Nb3Ni5Sb5 (P1), Mn substituting for Nb (site 1 of 2), 1 in 6 by r2SCAN → ΔE_sub 1.29 eV
tungsten digermanide (I4/mmm) by r²SCAN+SOC → calculated band-gap energy 0.00 eV
CaInN, (100) surface slab, thickness ≈ 11 Å, indices referred to the ordered cell, Tl substituted for the outermost In by PBEsol → ⟨dNN⟩ 2.163 Å, out-of-plane distance between the outermost atoms 9.753 Å, nearest-neighbour distance from a substitution site to the rest of the slab 2.111 Å
In3P2Sb (P21), substitutional Sn impurity at the Sb site, 1 of 4 replaced by r2SCAN (remark: doubtful) → ΔE_sub 0.83 eV
IrCu8 (I4/mmm), (110) surface, 10.8 Å film by PBEsol → γ_surf 1.80 J m-2
Hf3TiAs4 (P3m1), Nb substituting for Ti, 1 in 4 by optB88-vdW (remark: doubtful: it includes the strain energy of another functional's geometry) → ΔE_sub 1.05 eV
TiMo2SiC4 (P3m1) by PET-OMAD-S (machine-learned potential) (remark: doubtful: it relaxed to a cell whose proportions differ from the given one's by over 8%) → average volume per atom 12.0 Å³/atom
W3MoS5Te3 (P3m1), substitutional Sc impurity at the W site (site 1 of 3), 1 of 9 replaced by optB88-vdW (remark: doubtful: the moment doesn't fit the electron count, so bands are partly filled on this k-mesh) → total spin moment ms of the cell 0.855 μ_B, largest on-site spin moment 0.176 μ_B
SrMg2Ag4 (100) surface (I4/mmm), 7.2 Å thin film by PBEsol → work function φ 4.00 eV
K2NiO2 (110) surface (I4/mmm), 8.3 Å thin film by r²SCAN+rVV10 → E_vac − E_CBM 2.56 eV
Hf4ZrC2N3 (100) surface (C2/m), 18.6 Å thin film by HSE06 → average DOS within approximately ±0.2 eV of the Fermi level 0.176 states/eV per atom
Ba2Sr2SiGe (P-4m2) by r2SCAN → average volume per atom 40.3 Å³/atom